| Crystal | Space group | System | Theory | Remark | Result |
|---|---|---|---|---|---|
| Cu2Sb-type MnAlGe | P4/nmm | +2% uniaxial strain along [001], other dimensions held | r2SCAN | doubtful: two programs disagree under PBEsol | spin polarization near E_F 47.73 %; uniaxial stress σ (positive in tension) 4.728 GPa |
| NbTi3CN3 | P3m1 | - | PBEsol | - | spin polarization near E_F 16.68 %; shear modulus (VRH average) 140.7 GPa; Young's modulus (Voigt–Reuss–Hill average) 360.3 GPa; elastic modulus C11 508.0 GPa; elastic modulus C12 169.4 GPa; elastic modulus C13 97.62 GPa |
| hexagonal VFeSb | No. 194 | uniaxial strain ε = -3% along [1-100] | HISS | doubtful | spin polarization near E_F -4.74 %; highest spin magnetic moment among all atomic sites 2.471 μ_B |